LAK gives Co replacing Si (Co_Si) in reidite (zirconium(IV) silicate) in I41/a (site fraction 1/4) a calculated widest gap near the Fermi level of 1.901 eV and a calculated gap between filled and empty levels of 0.866 eV. Experiment gives undoped ZrSiO4 (amorphous) a band gap of 6.0 eV.

DFT (r2SCAN) predicts that neutral antisite In on the Sn sublattice (In_Sn) (4-fold site) in La2Rh4InSn3 in P-4m2 (pure-element reservoirs, 30-atom supercell) has a defect formation energy of 0.33 eV.